Q: What does B3LYP-D4/C-PCM with no outer waters give for the [V(C₂H₅NO₂)(OH)(H₂O)₄]²⁺ complex in water (octahedral, triplet, ligand bound by 1 carboxyl O, protonated at amine N; ligand, in any protonation state: glycinate)?
A: The highest normal-mode frequency (harmonic) is 3821 1/cm.

Q: What does RPBE//rev-vdW-DF2 give for Si2Cl6 adsorbed on Si-terminated NbSi2(10-12) precovered with 13.7 Si per nm² (1.53 nm² cell) (remark: the same calculation in rev-vdW-DF2 missed its lab check on clean surfaces; the layer has a lower arrangement that the search missed)?
A: The adsorption energy E_ads (negative = bound) is 0.39 eV and the E_ads − E_ads(clean surface), positive if weaker is -0.04 eV.

Task: estimate the TASK result for N-decorated O vacancy near the interface of amorphous Al₂O₃ on amorphous InGaZnO₄ (1.6 angstroms inside the InGaZnO₄ (amorphous) from interface 2) (remark: one site in one model; a metastable level in HSE06; the glass itself may hold the carrier; includes a wider rearrangement of the stack; an unsure charge correction; the same calculation in HSE06 missed its lab check).
Answer: Et − Ev (+4/+3), a-InGaZnO₄ 1.89 eV

Q: What does HSE06 give for Cr on Sn's site in rutile SnO2 (space group P42/mnm) (charge +2, spin 1, about C2v symmetry, nucleus: O with 2 Sn at 2.21 Å and 1 Cr at 2.26 Å, 2.26 Å from the atom with the most spin)?
A: The p-orbital spin population in the atom's PAW sphere is 0.731 electrons.

Task: estimate the r2SCAN+rVV10 result for hydroxylated α-Al2O3(1-102), with 4.1 terminal OH and 4.1 bridging OH per nm², after adsorbing 0.8 HF per nm² (1.22 nm² surface cell) (remark: the starting surface has a lower form).
Answer: mean QTAIM (Bader) atomic charge in the starting surface, surface Al subsequently bonded to 1 added F 2.60 e, ⟨q_Bader⟩ after modification, surface Al coordinated by 1 added F 2.61 e, mean Al–O back-bond length before modification, for back bonds that stay intact, surface Al bonded to 1 of the added F 1.969 angstrom and mean Al–O back-bond length after modification, intact back bonds of surface Al bonded to 1 added F 1.942 angstrom

Q: What does r2SCAN+rVV10//rev-vdW-DF2 give for the elementary step cyclo[CCH(O)CH₂CH₂CHCHCH₂CH₂]* + O* -> cyclo[CCH(O)CH₂CH₂CCHCH₂CH₂]* + OH* on the Ir(100) surface (remark: the same calculation in rev-vdW-DF2 missed its lab check)?
A: The E_act vs. separately adsorbed reactants is 1.24 eV.

Q: What does HISS give for Cl_i in amorphous InGaZnO₄ (at a site where it rests at charge -1 as a chloride ion, with Cl bonded to Zn at 2.39 Å, Ga at 2.57 Å, In at 2.57 Å, Fermi level at the conduction band minimum, against ½Cl2) (remark: a learned potential made the glass; not checked against measurements; one site in one model)?
A: The charged-state formation energy (q = -1) is -0.29 eV.

Task: estimate the HISS result for an O vacancy in the interfacial region of orthorhombic HfO₂(100) on amorphous Al₂O₃ (depth 2.8 Å in o-HfO₂ (from interface 2), 4-fold Hf-coordinated site) (remark: one site in one model; the same calculation in HSE06 missed its lab check).
Answer: CTL (0/-1) relative to the o-HfO₂ VBM 6.10 eV and CTL (-1/-2) relative to the o-HfO₂ VBM 6.38 eV

Task: estimate the optB86b-vdW on r2SCAN geometries result for Os diffusion by exchange with a vacancy in AlNTi₂ (space group P6₃/mmc, hexagonal) (substitutional on the Al site, paired with V_Al) (remark: the same calculation in r2SCAN missed its lab check).
Answer: activation energy for diffusion with a frozen-in vacancy concentration 0.93 eV

Task: estimate the HSE06 (partly with r2SCAN force constants) + T-matrix result for Na at an interstitial site in diamond cubic Si (space group Fd3̄m, cubic) (in the q = +1 charge state) (remark: not checked against measurements).
Answer: first (lowest) phonon-scattering resonance frequency, from phase shifts, whether sharp or broad 7.2 THz

Task: estimate the RPBE on r2SCAN+rVV10 geometries result for a short-circuited Mo(110)/Hf₀.₅Zr₀.₅O₂(001)/Mo(110) capacitor with a polar Pca2_1 film (8 cation planes thick, ordered alloy, bcc Mo strained to fit the film, abrupt single-domain model, polarization counted from cubic fluorite, with 1/2 O removed for each outermost cation at its top interface, polarized away from the top interface) (remark: not checked against measurements).
Answer: E⊥ in the film (normal to the film plane, negative if opposing P) 0.6 MV/cm

Task: estimate the HSE06 result for a Tc-for-Ti substitution in rutile O₂Ti (spin-polarized, total moment 2 μB at charge state +1 and 3 μB at charge state 0) (remark: depends on the cell's size; the host also self-traps holes; such energies were too low in their lab check).
Answer: vertical luminescence energy for valence-band hole capture, initial defect charge 0 0.59 eV and vertical hole photoionization energy of the defect in charge state +1 2.45 eV

Q: What does PBEsol on r2SCAN+rVV10 geometries give for a shorted MIM capacitor with a wurtzite Ga₀.₆₇Sc₀.₃₃N(0001) dielectric and Ta(110) electrodes (film 8 cation planes thick with zigzag-chain ordering of the minority cation, bcc Ta electrode strained to the film's in-plane lattice, monodomain) (remark: the same calculation in r2SCAN+rVV10 missed its lab check; the electrode is strained by up to 6.4%; an interface reacted; rough, as the potential in the film isn't linear; includes any change in the interface's bonding)?
A: The ΔΦB for electrons (P away from electrode − P toward electrode) is 0.11 eV.

Task: estimate the r2SCAN result for a Zn atom (bonded to 4 O at 1.86 to 2.08 Å) in a-InGaZnO (In:Ga:Zn = 2:3:1) (pristine, quenched model 3) (remark: such values missed their lab check; a learned potential made the glass; the sign means little, as η is near 1).
Answer: ⁶⁷Zn quadrupole coupling constant (C_Q) -23.4 MHz and quadrupolar asymmetry parameter ηQ 0.91

Task: estimate the RPBE//r2SCAN+rVV10 result for the reaction Ni* + DME(g) → Ni(DME)* (DME = 1,2-dimethoxyethane) at the added Ni atom (originally bonded to 4 Cl) on NiCl₂(101̄4) with one added NiCl₂ unit (1.44 nm² surface cell) (remark: not checked against measurements; its electronic state is in doubt).
Answer: reaction energy for uptake of the ligand -0.11 eV

Task: estimate the RPBE//rev-vdW-DF2 result for the reaction 2 Ni(CH2CHCH2)Cp(g) + 6 Al(CH3)2Cl(g) → Ni2Al3(s) + 3 Al(CH3)Cl2(g) + 7 C2H2(g) + 11 CH3(g) (remark: this method missed its lab check, putting depositions too far uphill).
Answer: electronic energy of reaction 27.83 eV, free energy change of the reaction at 200 °C, 1 bar of each gas 17.20 eV, free energy change of the reaction at 300 °C, 1 bar of each gas 15.31 eV and free energy change of the reaction at 400 °C, 1 bar of each gas 13.42 eV